First-principles data

Compound; Symmetry; Case; Method; Calculated direct band gap [eV]
NaCu3Se2; P-3m1; -; HSE06; 2.329
TlMgGaCl6; P312, trigonal; at the lattice parameters of TlMgInCl6; vdW-DF2; 2.567
BaAgBiS3; P21/m, monoclinic; -; MS2; 1.298
KMgAgTe2; I-4m2; -; PBEsol; 1.452
BaCu2HfS4; I222, orthorhombic; uniaxial [100] strain of +2.4%; DD-RSH-CAM; 3.112
wolframite-type ScTaO4; P2/c, monoclinic; ε_biax = -0.75% in the (010) plane; LDA; 4.071
Al8P4As3Sb; P3m1, trigonal; uniaxial [11-20] strain of -2.25%; r²SCAN+SOC; 0.709
TlTaF6; R-3m, rhombohedral; -; HSE06; 6.326